Computed values

Hf2Zr2N3(11-20) in R3m, #160, 6.4 Å film; PET-MAD-S 1.6 (machine-learned potential); surface energy 2.41 J m-2
In4AsPO10 in P1, #1, neutral In vacancy (site 4 of 4), 32-atom cell; PBE; total spin magnetic moment of the cell 0.926 μB; maximum atom-resolved spin moment 0.085 μB
SeS in P2, neutral S vacancy (next to 2 Se), 24-atom cell, Se-rich; LDA (remark: doubtful: it includes the strain energy of another functional's geometry); defect formation enthalpy ΔHf 1.28 eV
CdHg4Se5(100) in I-4m2, #119, 4.4 Å film; r2SCAN+D3(BJ); E_vac − E_CBM 4.24 eV
In4BrCl3, 2D sheet; PBEsol (remark: doubtful: the cell and its end members may not have kept one structure); mixing energy relative to isostructural InCl and InBr sheets 5.871 meV atom⁻¹
YTaC2(11-20) in R-3m, #166, 6.5 Å film; r²SCAN; WF 2.85 eV
Mg3Cd(0001) in P63/mmc, #194, 12.7 Å film; PBE; WF 3.84 eV
MgO, neutral Mg vacancy, 54-atom cell, O-rich; r2SCAN+rVV10; defect formation enthalpy ΔHf 3.24 eV